Computed values

Formula & System & Functional & Remark & Thermodynamic threshold energy at 0 K [eV] \\
\hline
gas-phase dissociative ionization e⁻ + SnCl4(NCMe) → SnCl4⁺ + MeCN + 2 e⁻ & NCMe: acetonitrile & B2GP-PLYP-D3(BJ)//ωB97X-D3(BJ) & not checked against measurements & 11.56 \\
gas-phase ion-pair formation e⁻ + ZnMe(dmp) → Zn(dmp)⁺ + CH3⁻ + e⁻ & dmp: 3-dimethylaminopropyl & ωB97M-V//ωB97X-D3(BJ) & not checked against measurements & 8.80 \\
the gas-phase dissociative ionization e⁻ + CH2FCH2 → C2H4 + F⁺ + 2 e⁻ & parent molecule: 2-fluoroethyl radical & PBE0-D3(BJ)//ωB97X-D3(BJ) & not checked against measurements & 19.58 \\
gas-phase dissociative ionization e⁻ + YCl3(NHMe2) → YCl3⁺ + HNMe2 + 2 e⁻ & - & r²SCAN-D4//ωB97X-D3(BJ) & not checked against measurements & 11.99 \\